Computed values

When MgLa₂Pt₃Zn₄ (P4̄m2, no. 115) is calculated with r²SCAN, the lattice constant a is 4.087 angstrom and the c is 11.80 angstrom. When Y₂CoIr₂Rh (C2/m, no. 12) is calculated with SOGGA11, the formation enthalpy is -0.72 eV per atom. We ran HSE06 on neutral antisite phosphorus on the arsenic sublattice in Al₃PAsSb (C222, no. 21) (72-site supercell, all Δμ = 0 relative to the elemental phases) (remark: doubtful: it includes the strain energy of another functional's geometry) and found that its defect formation energy is -0.07 eV. We ran PBEsol on MgZnCd₄S₂Se₄ (Cm, no. 8) and found that its electron effective mass m* is 0.10 m0. When ScInN2 (Pmc21) is calculated with PBEsol (remark: without LO-TO splitting), the highest Γ-point phonon frequency is 599 cm⁻¹. We ran PBEsol on a neutral Co-on-Cl antisite (site 1 of 2) in Sc7CoCl12 (R-3) (40-atom cell) and found that its M_tot per cell is 0.001 μ_B and its largest local magnetic moment (spin contribution) is 0.172 μ_B. We ran r²SCAN on NiGeP₃ (Cc, no. 9) and found that its atomic volume is 16.0 Å³ per atom. We ran HSE06 on ordered Cd₀.₈Zn₀.₂S (Imm2, no. 44) and found that its lattice constant a is 4.083 angstrom, its cell parameter along the b axis is 20.53 angstrom, its c is 5.804 angstrom, its volumetric mass density is 4.611 g/cm3, its mean nearest-neighbour distance is 2.470 angstrom and its minimum distance between any two atoms is 2.356 angstrom. We ran HISS on LaCu2GaSn (P4/nmm) and found that its calculated band-gap energy is 0.00 eV. We ran BEEF-vdW on the (110) surface plane of BaMg₃La₂ (P4/mmm, no. 123) (11.3 Å thick film) and found that its DOS within ~0.2 eV of EF is 1.245 states/eV per atom. When MgTi₄Rh₅ (P4/mmm, no. 123) is calculated with PBEsol (remark: without LO-TO splitting), the highest Γ-point phonon frequency is 335 cm⁻¹. When iron on the rhodium site in RhAl₃ (P4₂/mnm, no. 136) (substituted fraction x = 1/8) is calculated with r²SCAN, the lattice constant a is 6.468 angstrom, the c is 6.392 angstrom, the mean distance between the dopant and its 9 nearest neighbours is 2.435 angstrom and the relative change in volume per atom is -1.043 %.